Computed values

formula, symmetry, case, theory, result
cubic ZrN, "Fm-3m, #225", "vacancy-mediated migration of Li, occupying the Zr lattice site, associated with a missing Zr atom", DFT (r2SCAN), Bader charge of Li (in the lowest state) 0.90 e; magnetic moment of Li (in the lowest state) 0.0 μB; relaxation volume (in the lowest state) -6.4 Å³; shortest Li-N distance (in the lowest state) 2.30 Å
cubic Rh, "Fm-3m, #225", Rh-site Li at the energy barrier top for 1/6[11-2] shear on (111), DFT (r2SCAN), Bader charge of Li (on the site nearest the fault plane) 0.85 e; distance from Li to its nearest atom (on the site nearest the fault plane) 2.622 Å; Bader charge of Li (far from the fault) 0.85 e; distance from Li to its nearest atom (far from the fault) 2.67 Å; relaxation volume (far from the fault) -1.9 Å³
tetragonal WSi2, "I4/mmm, #139", interstitial Li, DFT (r2SCAN), Bader charge of Li 0.72 e; magnetic moment of Li 0.0 μB; relaxation volume 10.3 Å³; shortest Li-Si distance 2.00 Å; shortest Li-W distance 2.53 Å
cubic ZnSe, "F-43m, #216", "interstitial lithium at a coherent (111) twin boundary, rotational twin, charge state +1", DFT (r2SCAN), Bader charge of Li (on the lowest site in the fault) 0.87 e; distance from Li to its nearest atom (on the lowest site in the fault) 2.471 Å; Bader charge of Li (far from the fault) 0.87 e; distance from Li to its nearest atom (far from the fault) 2.472 Å
monoclinic HfO2, "P21/c, #14", "interstitial Li, charge +1, atom: Li with 5 O at 1.81 to 2.17 Å and 3 Hf at 2.42 to 2.83 Å, part of the defect", DFT (r2SCAN), Bader charge of Li (ground state) 0.83 e
NiSi, Pnma, "Li migration by the interstitial mechanism, axes b < a < c", DFT (r2SCAN), Bader charge of Li (in the lowest state) 0.77 e; magnetic moment of Li (in the lowest state) 0.0 μB; relaxation volume (in the lowest state) 9.5 Å³; shortest Li-Si distance (in the lowest state) 2.13 Å; shortest Li-Ni distance (in the lowest state) 2.16 Å